DFT results

am-InGaZnO4, Zn atom (bonded to 4 O; 3.95 Å from the defect) at interstitial H (charge -1; as a hydroxyl; nearest metals Zn at 2.2 Å, Zn at 2.4 Å, In at 2.8 Å, Ga at 2.9 Å and Zn at 3.1 Å) by HSE06 on r2SCAN geometries (remark: such values missed their lab check; a learned potential made the glass; metals trap two of the electrons, and in HSE06 such forms are almost never as stable as charge +1; includes a lasting rearrangement of the glass) => ⁶⁷Zn NQCC (C_Q) 31.2 MHz
the reaction Ti(NH3)CpCl2* → Ti(NH2)CpCl2* + H* on N/Ti-terminated TiN(100) by harmonic transition-state theory on rev-vdW-DF2 (remark: this method missed its lab check on barriers) => base-10 logarithm of the forward reaction rate constant in s⁻¹ at 200 °C 4.4, base-10 logarithm of the forward reaction rate constant in s⁻¹ at 300 °C 5.7, base-10 logarithm of the forward reaction rate constant in s⁻¹ at 400 °C 6.6, log10(k_rev/s⁻¹) at 300 °C, per site at unit coverages 0.8
aqueous cleavage of the Si-O bond of Si(OPO(OH)2)(OSiH3)2-OSiH3 (a cluster model of SiO2) by water, extra explicit H2O: 3, medium: pure water, mechanism: associative by ωB97M-V/SMD//B3LYP-D4 (remark: this method missed its lab check) => ΔE‡_elec(gas) contribution to ΔG‡ (25 °C) 110.4 kJ mol⁻¹, continuum solvation correction ΔΔG_solv to the free-energy barrier at 25 °C -66.3 kJ mol⁻¹, zero-point energy contribution to the Gibbs free energy of activation at 25 °C 6.2 kJ mol⁻¹, thermal enthalpy correction to ΔG‡ (excluding ZPE) at 25 °C -5.6 kJ mol⁻¹, −TΔS‡ at 25 °C 15.9 kJ mol⁻¹
bare (100)-oriented copper surface, ordered monolayer of the thiol C8H18S (R-SH → RS* + ½ H2, R = octyl) by rev-vdW-DF2 (remark: this kind of calculation missed its lab check; without the metal adatoms that real thiolates bind) => packing density with the lowest energy per molecule among 3.94, 4.51 and 5.26 3.94 molecules/nm²